Within optB88-vdW, Sr₂AlGeAs (010) (P2₁/m, monoclinic) (thickness t = 12.8 Å) is found to have an E_vac − E_VBM of 3.4 eV.
Within DFT (r2SCAN), MgSc₂MnO₆ (112̄0) (R3̄, rhombohedral) (thickness t = 5.3 Å) is found to have an E_vac − E_VBM of 6.2 eV.
Within hybrid DFT (HSE06), Ga₃AlN₂As₂ (010) (Cm, monoclinic) (thickness t = 3.5 Å) is found to have an E_vac − E_VBM of 5.9 eV.
CdZn₄Se₂Te₃ (010) (Cm, monoclinic) (thickness t = 8.5 Å) was studied in optB88-vdW, where its E_vac − E_VBM equals 5.6 eV.